First-principles data

- one Sr atom on free-standing monolayer 1H-MoS2 with two neighbouring empty S columns: rev-vdW-DF2 on r2SCAN+rVV10 geometries (remark: not checked against measurements; assumes that the spin changes freely) barrier to pass through the sheet from where it lands 4.80 eV
- O vacancy with 2 H atoms added near the interface between orthorhombic Hf$_{0.5}$Zr$_{0.5}$O$_{2}$(100) and amorphous Al$_{2}$O$_{3}$, distance from interface 1 into the amorphous Al$_{2}$O$_{3}$: 0.0 Å: HISS (remark: one site in one model; a metastable level in HSE06; the passivant doesn't stay bonded at the defect; its depth differs with its charge; the same calculation in HSE06 missed its lab check) transition level above valence band of orthorhombic Hf0.5Zr0.5O2 (+3/+2) 2.11 eV